Calculated properties

PBE+D3(BJ) run on ScSbSe2Te (R3m), sheet, 3 layers finished: average distance from each atom to its closest neighbor = 2.798 Å, distance between the outermost atomic planes = 25.98 Å, mean interlayer distance = 9.597 Å
DFT-PBEsol run on NaI, (110) film, about 11 Å thick, with Li for the outermost Na finished: average distance from each atom to its closest neighbor = 2.990 Å, distance between the outermost atomic planes = 8.892 Å, substituent–host NN distance in the slab = 2.807 Å
DFT-PBE run on CSi3(11-20) surface (P3m1), film thickness 5.1 Å finished: average distance from each atom to its closest neighbor = 1.980 Å, slab thickness d between the centres of the outermost atoms = 4.401 Å, shortest interatomic distance = 1.801 Å
DFT-PBEsol run on Ni6SiSe2(100) surface (I4mm), film thickness 7.1 Å finished: average distance from each atom to its closest neighbor = 2.296 Å, slab thickness d between the centres of the outermost atoms = 6.471 Å, shortest interatomic distance = 2.231 Å
DFT-PBE run on TiCo6Ge6(10-11) surface (P6/mmm), film thickness 7.6 Å finished: average distance from each atom to its closest neighbor = 2.399 Å, slab thickness d between the centres of the outermost atoms = 6.383 Å, shortest interatomic distance = 2.284 Å
DFT-PBEsol run on YSc3In2N6(100) surface (C2/m), film thickness 9.8 Å finished: average distance from each atom to its closest neighbor = 2.145 Å, slab thickness d between the centres of the outermost atoms = 8.159 Å, shortest interatomic distance = 2.031 Å
DFT-PBEsol run on wurtzite CdS (P63mc), (10-10) surface, 14.3 Å film finished: average distance from each atom to its closest neighbor = 2.478 Å, slab thickness d between the centres of the outermost atoms = 12.31 Å, shortest interatomic distance = 2.398 Å
DFT-PBEsol run on SrSnMoO6(11-20) surface (P312), film thickness 10.7 Å finished: average distance from each atom to its closest neighbor = 1.952 Å, slab thickness d between the centres of the outermost atoms = 9.953 Å, shortest interatomic distance = 1.724 Å